Calculated properties

Task: estimate the r2SCAN+rVV10 result for BaAg2GeS4 (#23).
Answer: net magnetic moment 0.00 μB per atom

Q: What does r²SCAN give for ZrSn2 (#63)?
A: The net magnetic moment is 0.00 μB per atom.

Q: What does r2SCAN+rVV10 give for Rb2Na2Bi2Si2O7(CO3)2 (#5)?
A: The net magnetic moment is 0.00 μB per atom.

Q: What does r2SCAN+rVV10 give for RbNbOBr4 (C2)?
A: The net magnetic moment is 0.00 μB per atom.

Q: What does r²SCAN give for Si39C41 (#111)?
A: The net magnetic moment is 0.00 μB per atom.

Task: estimate the r2SCAN+rVV10 result for RbGaGe4Se10 (#82).
Answer: net magnetic moment 0.00 μB per atom

Q: What does r²SCAN give for RbNaLiTlF6 (C2/c)?
A: The net magnetic moment is 0.00 μB per atom.

Q: What does PBEsol give for maximum microcline (KAlSi3O8)?
A: The net magnetic moment is 0.00 μB per atom.

Task: estimate the r²SCAN result for Cr5Ge3 (Cc).
Answer: net magnetic moment 0.00 μB per atom

Q: What does r²SCAN give for Y7AlTcSi7O28 (#1) (remark: the magnetic order is undecided)?
A: The net magnetic moment is 0.07 μB per atom.

Task: estimate the r²SCAN result for LuNi4 (P3112) (remark: the magnetic order is undecided).
Answer: net magnetic moment 0.23 μB per atom

Q: What does r²SCAN give for K15MgIn15SnO32 (#8)?
A: The net magnetic moment is 0.00 μB per atom.

Q: What does r²SCAN give for Ta3MoNi2 (#42)?
A: The net magnetic moment is 0.00 μB per atom.

Q: What does r²SCAN give for Ce2GeSi (P21/m)?
A: The net magnetic moment is 0.00 μB per atom.

Q: What does r²SCAN give for Ti10O19 (C2/m) (remark: the magnetic order is undecided)?
A: The net magnetic moment is 0.01 μB per atom.

Task: estimate the r²SCAN result for RbHf3TiN5 (R3m).
Answer: net magnetic moment 0.00 μB per atom